{"compound": "PuNp2Rb2Te6", "space_group": "C2/m", "method": "r2SCAN+rVV10", "magnetic moment [μ_B/atom]": 1.09}
{"compound": "Ga2PdSc6", "space_group": "Immm", "method": "r2SCAN", "magnetic moment [μ_B/atom]": 0.05}
{"compound": "NiCoCr2Ta2", "space_group": "Amm2", "method": "r2SCAN", "magnetic moment [μ_B/atom]": 0.32}
{"compound": "Fe4OF6", "space_group": "P-1", "method": "r2SCAN+U", "magnetic moment [μ_B/atom]": 0.00}
{"compound": "MnTl3Br5", "space_group": "I4/mcm", "method": "r2SCAN+U+rVV10", "magnetic moment [μ_B/atom]": 0.00}
{"compound": "MnMgSiO4", "space_group": "Pnma", "method": "r2SCAN+U", "magnetic moment [μ_B/atom]": 0.00}
{"compound": "Sr2ScMoO6", "space_group": "P21/c", "method": "r2SCAN+U", "magnetic moment [μ_B/atom]": 0.10}
{"compound": "C10H12Br4CoN2", "space_group": "P-1", "method": "r2SCAN+rVV10", "magnetic moment [μ_B/atom]": 0.10}